Calculated properties

tetragonal KN3 (I4/mcm) | HSE06 | calculated band gap 5.57 eV
rhombohedral Ti2Si5C7 (R3m, #160) | r2SCAN (remark: doubtful) | hole mass (harmonic mean over directions) 0.904 m_e
Ca3S2Te (P-3m1) | PET-OMAD-S+D3(BJ) (machine-learned potential) | shear modulus (Hill average) 37.19 GPa | Young's modulus (Hill average) 91.64 GPa | elastic constant C11 104.0 GPa | elastic constant C12 27.65 GPa | elastic constant C13 39.89 GPa | elastic constant C33 90.17 GPa
rhombohedral Hg4MgS4Se (R3m, #160) | PBEsol | shear modulus (Hill average) 15.57 GPa | Young's modulus (Hill average) 42.83 GPa | elastic constant C11 85.45 GPa | elastic constant C12 48.03 GPa | elastic constant C13 40.74 GPa | elastic constant C33 86.97 GPa
cubic MgSeO (P213, #198) | PBEsol | transverse speed of sound in a polycrystal 3.130 km/s | elastic Debye temperature 424.0 K
orthorhombic PdNiSi2 (Pmm2, #25) | r2SCAN | density of states within about 0.2 eV of the Fermi level 0.269 states/eV per atom | mean Fermi velocity 6.522 10⁵ m/s | Drude plasma energy (mean over directions) 5.324 eV | resistivity times mean free path, ρλ (mean over directions) 13.37 10⁻¹⁶ Ω m²
PbSi3O8 (P2/m) | r2SCAN | density 6.321 g/cm³ | mean distance to the nearest neighbour 1.816 Å | lattice constant a 4.319 Å | lattice constant b 2.830 Å | lattice constant c 9.014 Å | β of the conventional cell 90.09 °
Ba2Sr2InGa3Al4 (I4mm), +3% shear strain between [110] and [001] | rev-vdW-DF2 | density of states within about 0.4 eV of the Fermi level 0.366 states/eV per atom
orthorhombic LaSi3 (Pmmn, #59) | r2SCAN | volume 19.7 Å³ per atom
hexagonal caesium iodide (P63/mmc, #194) | PBEsol | lowest optical phonon at the zone centre (negative if imaginary) 18.81 cm⁻¹
cubic MgHfPd2 (Fm-3m, #225), +3% biaxial strain parallel to (111) | HSE12+SOC | density of states within about 0.2 eV of the Fermi level 0.418 states/eV per atom | mean Fermi velocity 7.738 10⁵ m/s | energy relative to the unstrained cell 17.23 meV/atom | mean in-plane stress, positive in tension 5.496 GPa
monoclinic W2V2Si3Ge (Pm, #6) | LDA | calculated band gap 0.00 eV
monoclinic ZnMg3SeTe2S (Pm, #6) | r²SCAN+D4 | static dielectric constant 7.9
tetragonal TiCoAl2 (P4/mmm, #123) | PBEsol | longitudinal speed of sound in a polycrystal 7.106 km/s | transverse speed of sound in a polycrystal 4.039 km/s | elastic Debye temperature 559.3 K
monoclinic P4O2S2TeSe (Cm, #8) | HSE06+D3(BJ) | volume 17.9 Å³ per atom
rhombohedral CoNi2Ag (R-3m, #166) | EAM (force field) (remark: without LO-TO splitting) | highest zone-center phonon 282 cm⁻¹
rhombohedral Mg3In2O6 (R3m, #160) | AK13 (remark: doubtful) | hole mass (harmonic mean over directions) 3.118 m_e
tetragonal Mg6HgO7 (I4/mmm, #139) | SevenNet-0 (machine-learned potential) | shear modulus (Hill average) 63.39 GPa | Young's modulus (Hill average) 166.6 GPa | elastic constant C11 272.9 GPa | elastic constant C12 92.24 GPa | elastic constant C13 103.1 GPa | elastic constant C33 210.3 GPa
tetragonal ZrHfGe2Sb2 (P4mm, #99) | r2SCAN | density of states within about 0.2 eV of the Fermi level 0.323 states/eV per atom | Drude plasma energy (mean over directions) 4.494 eV | Drude plasma energy (in the basal plane) 5.234 eV | resistivity times mean free path, ρλ (mean over directions) 18.55 10⁻¹⁶ Ω m² | resistivity times mean free path, ρλ (in the basal plane) 13.78 10⁻¹⁶ Ω m²
PtSe2I6 (P-1), on the lattice of PtSe2Br6 | rVV10 (remark: without LO-TO splitting) | highest zone-center phonon 223 cm⁻¹
orthorhombic LaCoNiGa5 (Imm2, #44) | r2SCAN | density of states within about 0.4 eV of the Fermi level 0.397 states/eV per atom | highest zone-centre vibration of the computed cell 329.6 cm⁻¹ | energy of mixing from LaCo2Ga5 and LaNi2Ga5 in the Immm structure -4.592 meV/atom
trigonal W3MoSe2Te6 (P3m1, #156), +1.2% [1-100] uniaxial strain | TASK | calculated smallest direct gap 0.196 eV
monoclinic CdZn3W4O16 (P2, #3) | r2SCAN (remark: without LO-TO splitting) | highest zone-center phonon 901 cm⁻¹
tetragonal MgCu2Zn4 (I4/mmm, #139) | WC | density of states within about 0.2 eV of the Fermi level 0.306 states/eV per atom